First-principles data

monoclinic HfZrSSe$_{3}$ (No. 8), isolated sheet, layer count 2 by r2SCAN+D3(BJ) → theoretical smallest valence-to-conduction band gap at the same k-point 0.877 eV
hexagonal yttrium fluoroselenide (No. 194) by HISS+SOC → theoretical smallest valence-to-conduction band gap at the same k-point 3.988 eV
BaSn5Te6 (C2/m), (010) surface, 20.4 Å film by sX-LDA → theoretical smallest valence-to-conduction band gap at the same k-point 0.593 eV
monoclinic WMoS$_{3}$Se (No. 8), isolated sheet, layer count 3 by r2SCAN+D3(BJ) → theoretical smallest valence-to-conduction band gap at the same k-point 0.879 eV
HfZrSn2S8 (I-4m2), (100) surface, 8.3 Å film by GGA-PBEsol → theoretical smallest valence-to-conduction band gap at the same k-point 0.474 eV
trigonal Cd$_{2}$HgSSe$_{2}$(11$\bar{2}$0) (No. 156), 4.3 Å thick film by HSE → theoretical smallest valence-to-conduction band gap at the same k-point 2.506 eV
SiSe (Cmc21), sheet, 1 layer by r2SCAN+D3(BJ) → theoretical smallest valence-to-conduction band gap at the same k-point 0.885 eV
monoclinic niobium oxide dibromide (No. 5), isolated sheet, layer count 2 by LDA → theoretical smallest valence-to-conduction band gap at the same k-point 0.981 eV